Computed values

According to r²SCAN, the 12 O atoms (those within 4 Å of the defect) at an O vacancy holding one H (charge +1; as H on metal; the missing O was bonded to 1 In and 2 Ga; nearest metals Ga at 1.9 Å, In at 2.3 Å, Ga at 2.8 Å, In at 3.5 Å and In at 3.6 Å) in amorphous indium-gallium oxide (1:1 In:Ga) (remark: not checked against measurements; a learned potential made the glass; without the cell's charged background, about 0.2 eV higher per unit of positive charge) has a mean initial-state O 1s binding-energy shift (relative to the same atoms without the defect) of -0.06 eV.
According to r²SCAN, the 15 O atoms (those within 4 Å of the defect) at an O vacancy holding one H (charge -1; as H on metal; the missing O was bonded to 3 Ga; nearest metals Ga at 1.5 Å, Ga at 1.5 Å, Ga at 1.8 Å, Ga at 3.3 Å and Ga at 3.5 Å) in amorphous Ga-Zn oxide (Ga:Zn = 5:1) (remark: not checked against measurements; a learned potential made the glass; metals trap two of the electrons; without the cell's charged background, about 0.2 eV higher per unit of positive charge) has a mean initial-state O 1s binding-energy shift (relative to the same atoms without the defect) of -0.18 eV.
At the r²SCAN level, the 14 O atoms (those within 4 Å of the defect) at an O vacancy (charge 0; the missing O was bonded to 1 Ga and 3 Zn; nearest metals Zn at 1.5 Å, Ga at 2.2 Å, Zn at 2.4 Å, Zn at 2.6 Å and Ga at 3.1 Å) in amorphous indium gallium zinc oxide with an atomic ratio of In:Ga:Zn = 1:3:6 (remark: not checked against measurements; a learned potential made the glass; it may ionize in a larger cell) shows a mean initial-state O 1s binding-energy shift (relative to the same atoms without the defect) of 0.00 eV.
At the r²SCAN level, the 13 O atoms (those within 4 Å of the defect) at interstitial H (charge -1; as H on metal; nearest metals Zn at 1.7 Å, Ga at 1.8 Å, In at 2.6 Å, Ga at 3.0 Å and Zn at 3.0 Å) in amorphous indium gallium zinc oxide with an atomic ratio of In:Ga:Zn = 2:1:3 (remark: not checked against measurements; a learned potential made the glass; usually not the lowest form at this charge; without the cell's charged background, about 0.2 eV higher per unit of positive charge) shows a mean initial-state O 1s binding-energy shift (relative to the same atoms without the defect) of -0.12 eV.
At the r²SCAN level, the 9 non-hydroxyl O atoms (those within 4 Å of the defect) at interstitial H (charge -1; as a hydroxyl; nearest metals Zn at 2.4 Å, Zn at 2.4 Å, Zn at 2.5 Å, Ga at 2.6 Å and Zn at 2.8 Å) in amorphous gallium-zinc oxide (1:5 Ga:Zn) (remark: not checked against measurements; a learned potential made the glass; metals trap two of the electrons, and in HSE06 such forms are almost never as stable as charge +1; without the cell's charged background, about 0.2 eV higher per unit of positive charge) shows a mean initial-state O 1s binding-energy shift (relative to the same atoms without the defect) of -0.07 eV.